Task: estimate the ωB97M-V//r2SCAN+rVV10 result for the reaction O-Si(SiCl3)Cl2* + NH3 → O-Si(SiCl3)Cl(NH2)* + HCl (co-reactant's ligand exchange; following O-H* + Si2Cl6 → O-Si(SiCl3)Cl2* + HCl; the grafted Si is bonded to one O of the surface; SiCl3 = trichlorosilyl) on α-cristobalite SiO2(101) surface with a single-silanol density of 4.9 nm⁻² (1.63 nm² cell) (remark: r2SCAN+rVV10 missed its lab check on barriers; the saddle covers only part of the step).
Answer: transition-state energy relative to the adsorbed state 0.61 eV, transition-state energy relative to the separated reactants -0.25 eV, reverse barrier height with respect to an intermediate 0.53 eV and energetic span δE, max(E_j − E_i) with state j after state i, desorption included 1.03 eV

Q: What does rev-vdW-DF2//r2SCAN+rVV10 give for the reaction SiH2* → Si* + H2(g) (elimination from an adsorbed fragment; the group's H leaves with one of its own H atoms) bridging the two atoms of one dimer (Si and Si) on otherwise H-covered Si(001)-2×1 (2.36 nm² cell) (remark: not checked against measurements; a higher saddle may lie on the way)?
A: The activation energy barrier (E_a) is 1.80 eV and the reverse barrier height with respect to an intermediate is 1.20 eV.